{"compound": "Si2 Ta1", "space_group": "P6_222, no. 180", "system": "K diffusing by the vacancy mechanism, Si-site species + V_Si pair, chemical-potential range cut off by elemental precipitation or spontaneous vacancies, stability against other compounds not imposed", "method": "RPBE on r2SCAN geometries", "remark": "the same calculation in r2SCAN missed its lab check; diffusion in real samples may be far faster", "activation energy of diffusion with equilibrium vacancies (Ta-rich) [eV]": 1.71, "activation energy of diffusion with equilibrium vacancies (Si-rich) [eV]": 2.38}
{"compound": "Ru", "space_group": "P6_3/mmc, no. 194", "system": "K diffusing by the vacancy mechanism, Ru-site substitutional–vacancy pair, vacancy also on the Ru site", "method": "PBEsol on r2SCAN geometries", "remark": "the same calculation in r2SCAN missed its lab check on differences between solutes", "activation energy of diffusion with equilibrium vacancies [eV]": 4.22, "activation energy of diffusion at a fixed vacancy concentration [eV]": 1.18}
{"compound": "Al1 N1 Ti2", "space_group": "P6_3/mmc, no. 194", "system": "Ir diffusing by the vacancy mechanism, Al-site substitutional–vacancy pair, vacancy also on the Al site", "method": "r²SCAN", "remark": "this method missed its lab check; diffusion in real samples may be far faster", "activation energy of diffusion with equilibrium vacancies (against bulk Al) [eV]": 4.15}
{"compound": "RhSi", "space_group": "Pnma", "system": "Na migration by the vacancy mechanism, on Si's site, paired with a vacancy of Si, axes b < a < c, rich limits set by the pure elements or spontaneous vacancies, ignoring other compounds", "method": "PBEsol on r2SCAN geometries", "remark": "the same calculation in r2SCAN missed its lab check; diffusion in real samples may be far faster", "activation energy of diffusion with equilibrium vacancies (Rh-rich) [eV]": 2.20, "activation energy of diffusion with equilibrium vacancies (Si-rich) [eV]": 3.97}
{"compound": "TiAlN2", "space_group": "I41/amd", "system": "In migration by the vacancy mechanism, an ordered alloy, on N's site, paired with a vacancy of N", "method": "PBEsol on r2SCAN geometries", "remark": "the same calculation in r2SCAN missed its lab check; an upper bound; diffusion in real samples may be far faster", "activation energy of diffusion with equilibrium vacancies (against N2) [eV]": 5.85}
{"compound": "N1 Ti2", "space_group": "P4_2/mnm, no. 136", "system": "Ca diffusing by the vacancy mechanism, Ti-site species + V_Ti pair, chemical-potential range cut off by elemental precipitation or spontaneous vacancies, stability against other compounds not imposed", "method": "r²SCAN", "remark": "this method missed its lab check; diffusion in real samples may be far faster", "activation energy of diffusion with equilibrium vacancies (Ti-rich) [eV]": 5.94, "activation energy of diffusion with equilibrium vacancies (N-rich) [eV]": 3.73}
{"compound": "Al1 Ni1", "space_group": "Pm-3m, no. 221", "system": "Sb diffusing by the vacancy mechanism, from Sb_Ni plus V_Ni, ground-state pair has Sb moved to the Al sublattice, rich-limit chemical potentials from the elements or vanishing vacancy formation energy, competing compounds neglected", "method": "optB86b-vdW on r2SCAN geometries", "remark": "the same calculation in r2SCAN missed its lab check; may not be converged with the cell's size; an upper bound; diffusion in real samples may be far faster", "activation energy of diffusion with equilibrium vacancies (Ni-rich) [eV]": 2.79, "activation energy of diffusion with equilibrium vacancies (Al-rich) [eV]": 1.72}
{"compound": "Ir1 O2", "space_group": "P4_2/mnm, no. 136", "system": "Ta diffusing by the vacancy mechanism, Ir-site species + V_Ir pair, chemical-potential range cut off by elemental precipitation or spontaneous vacancies, stability against other compounds not imposed", "method": "RPBE on r2SCAN geometries", "remark": "the same calculation in r2SCAN missed its lab check; a lower path may be missing; diffusion in real samples may be far faster", "activation energy of diffusion with equilibrium vacancies (Ir-rich) [eV]": 6.00, "activation energy of diffusion with equilibrium vacancies (O-rich) [eV]": 4.18}
{"compound": "Ti3SiC2", "space_group": "P63/mmc", "system": "Bi migration by the vacancy mechanism, on Si's site, paired with a vacancy of Si", "method": "r²SCAN", "remark": "this method missed its lab check; diffusion in real samples may be far faster", "activation energy of diffusion with equilibrium vacancies (against bulk Si) [eV]": 2.68}
{"compound": "C1 N1 Ti2", "space_group": "I4_1/amd, no. 141", "system": "Ir diffusing by the vacancy mechanism, atomically ordered alloy, impurity substituting for titanium and paired with a vacant titanium site", "method": "PBEsol on r2SCAN geometries", "remark": "the same calculation in r2SCAN missed its lab check; diffusion in real samples may be far faster", "activation energy of diffusion with equilibrium vacancies (against bulk Ti) [eV]": 9.92}
{"compound": "NbN", "space_group": "P-6m2", "system": "Os migration by the vacancy mechanism, on Nb's site, paired with a vacancy of Nb, rich limits set by the pure elements or spontaneous vacancies, ignoring other compounds", "method": "r²SCAN", "remark": "this method missed its lab check; diffusion in real samples may be far faster", "activation energy of diffusion with equilibrium vacancies (Nb-rich) [eV]": 5.82, "activation energy of diffusion with equilibrium vacancies (N-rich) [eV]": 3.16}
{"compound": "Ag", "space_group": "Fm-3m, no. 225", "system": "Si diffusing by the vacancy mechanism, Ag-site substitutional–vacancy pair, vacancy also on the Ag site", "method": "optB86b-vdW on r2SCAN geometries", "remark": "the same calculation in r2SCAN missed its lab check on differences between solutes", "activation energy of diffusion with equilibrium vacancies [eV]": 1.30, "activation energy of diffusion at a fixed vacancy concentration [eV]": 0.35}
{"compound": "W", "space_group": "Pm-3n, no. 223", "system": "Si diffusing by the vacancy mechanism, W-site substitutional–vacancy pair, vacancy also on the W site", "method": "optB86b-vdW on r2SCAN geometries", "remark": "the same calculation in r2SCAN missed its lab check on differences between solutes", "activation energy of diffusion with equilibrium vacancies [eV]": 5.85, "activation energy of diffusion at a fixed vacancy concentration [eV]": 2.24}
{"compound": "Mo1 P1", "space_group": "P-6m2, no. 187", "system": "Ni diffusing by the vacancy mechanism, P-site species + V_P pair, chemical-potential range cut off by elemental precipitation or spontaneous vacancies, stability against other compounds not imposed", "method": "r²SCAN", "remark": "this method missed its lab check; an upper bound; diffusion in real samples may be far faster", "activation energy of diffusion with equilibrium vacancies (Mo-rich) [eV]": 3.65, "activation energy of diffusion with equilibrium vacancies (P-rich) [eV]": 5.07}
{"compound": "Al3 Ru2", "space_group": "I4/mmm, no. 139", "system": "Na diffusing by the vacancy mechanism, Al-site species + V_Al pair, chemical-potential range cut off by elemental precipitation or spontaneous vacancies, stability against other compounds not imposed", "method": "RPBE on r2SCAN geometries", "remark": "the same calculation in r2SCAN missed its lab check; an upper bound; diffusion in real samples may be far faster", "activation energy of diffusion with equilibrium vacancies (Ru-rich) [eV]": 2.69, "activation energy of diffusion with equilibrium vacancies (Al-rich) [eV]": 3.81}
{"compound": "Si2 Zr1", "space_group": "Cmcm, no. 63", "system": "Ga diffusing by the vacancy mechanism, substitutional on the Si site, bound to V_Si, lattice parameters c < a < b, chemical-potential bounds set by elemental phases or spontaneous vacancies, no competing compounds", "method": "r²SCAN", "remark": "this method missed its lab check; diffusion in real samples may be far faster", "activation energy of diffusion with equilibrium vacancies (Zr-rich) [eV]": 1.42, "activation energy of diffusion with equilibrium vacancies (Si-rich) [eV]": 2.22}
{"compound": "NbAl3", "space_group": "I4/mmm", "system": "Mo migration by the vacancy mechanism, starting from Mo on Al's site and a vacancy of Al, whose lowest pair has Mo moved to Nb's site, rich limits set by the pure elements or spontaneous vacancies, ignoring other compounds", "method": "RPBE on r2SCAN geometries", "remark": "the same calculation in r2SCAN missed its lab check; an upper bound; diffusion in real samples may be far faster", "activation energy of diffusion with equilibrium vacancies (Nb-rich) [eV]": 2.16, "activation energy of diffusion with equilibrium vacancies (Al-rich) [eV]": 2.72}
{"compound": "Al1 C1 V2", "space_group": "P6_3/mmc, no. 194", "system": "Pt diffusing by the vacancy mechanism, Al-site substitutional–vacancy pair, vacancy also on the Al site", "method": "RPBE on r2SCAN geometries", "remark": "the same calculation in r2SCAN missed its lab check; diffusion in real samples may be far faster", "activation energy of diffusion with equilibrium vacancies (against bulk Al) [eV]": 3.57}
{"compound": "Si1 Ti1", "space_group": "Pnma, no. 62", "system": "Ag diffusing by the vacancy mechanism, replacing titanium, paired with a titanium vacancy, axes b < c < a, rich limits from the pure elements or spontaneous vacancy formation, competing compounds not considered", "method": "optB86b-vdW on r2SCAN geometries", "remark": "the same calculation in r2SCAN missed its lab check; diffusion in real samples may be far faster", "activation energy of diffusion with equilibrium vacancies (Ti-rich) [eV]": 6.05, "activation energy of diffusion with equilibrium vacancies (Si-rich) [eV]": 4.51}
{"compound": "Ni2 Si1", "space_group": "Pnma, no. 62", "system": "vanadium diffusing by the vacancy mechanism, substitutional on the Ni site, paired with a Ni vacancy, b < a < c setting, chemical potentials limited by the elemental phases or spontaneous vacancy formation, competing compounds neglected", "method": "optB86b-vdW on r2SCAN geometries", "remark": "the same calculation in r2SCAN missed its lab check; diffusion in real samples may be far faster", "activation energy of diffusion with equilibrium vacancies (Ni-rich) [eV]": 2.62, "activation energy of diffusion with equilibrium vacancies (Si-rich) [eV]": 1.82}